Simulation summary

crystal & symmetry & case & method & remark & result \\
\hline
Ba3LaIrO6 & R-3c & - & r²SCAN & - & r.m.s. amplitude of thermal vibration of Ba along the c-axis at T = 298 K 0.082 angstrom; u$_{rms}$,⊥c(Ba, 298 K) 0.082 angstrom; r.m.s. amplitude of thermal vibration of La along the c-axis at T = 298 K 0.064 angstrom; u$_{rms}$,⊥c(La, 298 K) 0.076 angstrom; r.m.s. amplitude of thermal vibration of Ir along the c-axis at T = 298 K 0.057 angstrom; u$_{rms}$,⊥c(Ir, 298 K) 0.064 angstrom \\
PrPtSn & Pnma & - & r²SCAN & - & plasma energy ħω_p 3.4 eV; v$_F$,rms 0.44 ×10⁶ m/s; sum of the spin-up and spin-down DOS at the Fermi energy 0.54 per eV per atom; electron–phonon coupling constant λ 0.50; transport electron-phonon coupling constant 0.52; λ$_{tr}$-weighted median phonon energy 9.4 meV \\
trigonal TbH$_3$ & P$\bar{3}$c1, No. 165 & - & HSE06 & - & intrinsic carrier density at room temperature 3.2e+16 per cm³; intrinsic carrier density at 600 K 1.2e+18 per cm³; intrinsic carrier density at 900 K 5.1e+18 per cm³ \\
BaYZn3GaO7 & P63mc & electrons & HSE06 + SOC & - & thermoelectric power (TEP) at 900 K with doping of 1e+18 per cubic centimetre -500 μV K⁻¹; thermoelectric power (TEP) at 900 K with doping of 1e+19 per cubic centimetre -304 μV K⁻¹; thermoelectric power (TEP) at 900 K with doping of 1e+20 per cubic centimetre -131 μV K⁻¹ \\
orthorhombic KSr$_4$(BO$_3$)$_3$ & Ama2, No. 40 & - & r²SCAN & - & electronic dielectric constant 2.93; ε$_{ionic}$ 7.29; RI 1.71; refractive index anisotropy (Δn) 0.036; sub-gap reflectivity R 0.069; optical polarizability 21.3 Å³ per formula unit \\
monoclinic GaAlTe$_3$ & Cc, No. 9 & - & r2SCAN+rVV10 and r2SCAN & signs depend on the cell's orientation & piezoelectric coefficient d$_{11}$ 2.4 pC/N; piezoelectric coefficient d$_{12}$ -2.4 pC/N; piezoelectric coefficient d$_{13}$ 0.2 pC/N; piezoelectric coefficient d$_{15}$ 1.4 pC/N; piezoelectric coefficient d$_{24}$ -5.7 pC/N; piezoelectric coefficient d$_{26}$ -3.3 pC/N \\
monoclinic Zn$_2$Sn$_2$SbAs$_3$ & C2, No. 5 & - & HSE06 + SOC & - & Seebeck coefficient α at room temperature without doping -518 μV K⁻¹; Seebeck coefficient α at 600 K without doping -281 μV K⁻¹; Seebeck coefficient α at 900 K without doping -192 μV K⁻¹ \\
orthorhombic SrSnS$_3$ & Pnma, No. 62 & p-type carriers & r2SCAN + SOC & The undoped crystal's own electrons and holes change the coefficient by 10 μV/K or more up to 10¹⁸ per cm³ at 900 K, and the second set's often at heavier doping and lower temperature too. Those values hang on the gap, and on giving electrons and holes the same relaxation time. r2SCAN usually makes a gap too narrow. HSE06 gives these bands a gap of 1.61 eV & thermoelectric power (TEP) at 900 K with doping of 1e+18 per cubic centimetre 577 μV K⁻¹; thermoelectric power (TEP) at 900 K with doping of 1e+19 per cubic centimetre 524 μV K⁻¹; thermoelectric power (TEP) at 900 K with doping of 1e+20 per cubic centimetre 328 μV K⁻¹; thermoelectric power (TEP) at 900 K with doping of 1e+21 per cubic centimetre 136 μV K⁻¹ \\